Calculated properties

Hf4CN3 in Cmmm by DFT (PBE) => maximum distance from C to its first-shell neighbors 2.271 angstrom
Sr2MnZn2F10 in C2/m by PBE+U => a-axis lattice constant 18.41 angstrom, b-axis lattice constant 6.054 angstrom, unit-cell parameter c 7.836 angstrom, interaxial angle β in the conventional cell 109.4 degrees
SrPb3 in Pm-3m, +2% biaxial strain in the (111) plane by PET-OMAD-S (machine-learned potential) => strain-induced change in total energy 5.098 meV atom⁻¹, mean biaxial stress (tension positive) 1.277 GPa
Ba2F2ClI in P4mm by HSE06@PBE => calculated minimum direct band gap 5.487 eV
Sr2TiSnO6 in P4/mcc by SevenNet-l3i5 (machine-learned potential) => formation energy per atom -2.67 eV atom⁻¹
vacancy-ordered double perovskite Cs2WCl6 in Fm-3m by DFT (PBE) => density of states within about 0.2 eV of the Fermi energy 1.471 states/eV per atom, arithmetic mean of the Voigt and Reuss shear moduli 4.66 GPa, VRH Young's modulus 11.97 GPa, second-order elastic constant C11 14.13 GPa, second-order elastic constant C12 6.83 GPa, second-order elastic constant C44 5.49 GPa
Cs2AgGaCl6 in Fm-3m by DFT (PBEsol) => a-axis lattice constant 10.14 angstrom, mass density 4.176 g/cm3, ⟨dNN⟩ 2.664 angstrom
HfZrO4 in P-4m2, +2% uniaxial strain along [001] by DFT (PBE) => a-axis lattice constant 3.599 angstrom, unit-cell parameter c 5.360 angstrom, mass density 7.982 g/cm3, ⟨dNN⟩ 2.064 angstrom, minimum first-shell distance around Hf 2.059 angstrom, maximum distance from Hf to its first-shell neighbors 2.059 angstrom